Calculated properties

[DFT (r2SCAN)] mercury tetraborate (space group Pmn21): mean phonon frequency (Hg) = 74 cm-1, mean phonon frequency (B) = 840 cm-1, mean phonon frequency (O) = 600 cm-1
[DFT (r2SCAN)] AIS (space group R-3m): mean phonon frequency (Ag) = 64 cm-1, mean phonon frequency (In) = 116 cm-1, mean phonon frequency (S) = 205 cm-1
[r2SCAN+U] Ca4Mn2O7 (space group Cmce): mean phonon frequency (Ca) = 212 cm-1, mean phonon frequency (Mn) = 305 cm-1, mean phonon frequency (O) = 393 cm-1
[DFT (r2SCAN)] stranskiite (CuZn2(AsO4)2): mean phonon frequency (Cu) = 208 cm-1, mean phonon frequency (Zn) = 174 cm-1, mean phonon frequency (As) = 328 cm-1, mean phonon frequency (O) = 473 cm-1
[DFT (r2SCAN)] Ca2Mg2CuP3 (space group P63/mmc): mean phonon frequency (Ca) = 173 cm-1, mean phonon frequency (Mg) = 266 cm-1, mean phonon frequency (Cu) = 130 cm-1, mean phonon frequency (P) = 249 cm-1
[r2SCAN+rVV10] Br5 Pr2 (space group P21/m): mean phonon frequency (Pr) = 109 cm-1, mean phonon frequency (Br) = 112 cm-1
[DFT (r2SCAN)] Gd6 O12 W1 (space group R-3): mean phonon frequency (Gd) = 139 cm-1, mean phonon frequency (W) = 181 cm-1, mean phonon frequency (O) = 408 cm-1
[r2SCAN+U] BaMnIrO6 (space group P312): mean phonon frequency (Ba) = 91 cm-1, mean phonon frequency (Mn) = 324 cm-1, mean phonon frequency (Ir) = 193 cm-1, mean phonon frequency (O) = 447 cm-1
[DFT (r2SCAN)] BeP2 (space group P21/c): mean phonon frequency (Be) = 530 cm-1, mean phonon frequency (P) = 331 cm-1
[DFT (r2SCAN)] LaTaN3 (space group Cm): mean phonon frequency (La) = 136 cm-1, mean phonon frequency (Ta) = 166 cm-1, mean phonon frequency (N) = 504 cm-1
[r2SCAN+rVV10] silver trifluoromethanesulfonate (space group R-3): mean phonon frequency (Ag) = 79 cm-1, mean phonon frequency (C) = 962 cm-1, mean phonon frequency (S) = 655 cm-1, mean phonon frequency (O) = 478 cm-1, mean phonon frequency (F) = 373 cm-1
[DFT (r2SCAN)] BaCa2Si3O9 (space group P-1): mean phonon frequency (Ba) = 100 cm-1, mean phonon frequency (Ca) = 211 cm-1, mean phonon frequency (Si) = 585 cm-1, mean phonon frequency (O) = 487 cm-1